We ran r2SCAN on MgPd2In in P4/mmm and found that its colour CIELAB (L*) is 79, its colour CIELAB (a*) is 6, its colour CIELAB (b*) is 18 and its colour CIELAB (C*) is 19.
When La4AgZn in P4/mmm is calculated with r2SCAN, the colour CIELAB (L*) is 84, the colour CIELAB (a*) is -2, the colour CIELAB (b*) is 4 and the colour CIELAB (C*) is 4.
We ran r2SCAN on LaCu2Zn5 in Immm and found that its colour CIELAB (L*) is 86, its colour CIELAB (a*) is 0.00, its colour CIELAB (b*) is 3 and its colour CIELAB (C*) is 3.
We ran r2SCAN+rVV10 on ordered LaTe0.5S0.5 in R-3m and found that its colour CIELAB (L*) is 50, its colour CIELAB (a*) is 21, its colour CIELAB (b*) is 2 and its colour CIELAB (C*) is 21.
We ran r2SCAN on Ag4Zn4In in I4/mmm and found that its colour CIELAB (L*) is 90, its colour CIELAB (a*) is 1, its colour CIELAB (b*) is 2 and its colour CIELAB (C*) is 2.
When SrMg2InGa in I4mm is calculated with r2SCAN, the colour CIELAB (L*) is 83, the colour CIELAB (a*) is -2, the colour CIELAB (b*) is 18 and the colour CIELAB (C*) is 18.
When PdAuSe2 in R-3m is calculated with r2SCAN, the colour CIELAB (L*) is 73, the colour CIELAB (a*) is 2, the colour CIELAB (b*) is 1 and the colour CIELAB (C*) is 2.
We ran r2SCAN on HfZn5 in P-62m and found that its colour CIELAB (L*) is 79, its colour CIELAB (a*) is -2, its colour CIELAB (b*) is 2 and its colour CIELAB (C*) is 3.
When La2PdZn4Al3 in P-4m2 is calculated with r2SCAN, the colour CIELAB (L*) is 81, the colour CIELAB (a*) is 0.00, the colour CIELAB (b*) is 5 and the colour CIELAB (C*) is 5.
We ran r2SCAN+rVV10 on Ni2SbSe3 in R-3m and found that its colour CIELAB (L*) is 81, its colour CIELAB (a*) is 0.00, its colour CIELAB (b*) is 2 and its colour CIELAB (C*) is 2.
We ran r2SCAN+rVV10 on Sr2AgTe3 in Cmcm and found that its colour CIELAB (L*) is 43, its colour CIELAB (a*) is -2, its colour CIELAB (b*) is -15 and its colour CIELAB (C*) is 15.
We ran r2SCAN on Y2RhIrSi4 in Amm2 and found that its colour CIELAB (L*) is 76, its colour CIELAB (a*) is -1, its colour CIELAB (b*) is 8 and its colour CIELAB (C*) is 8.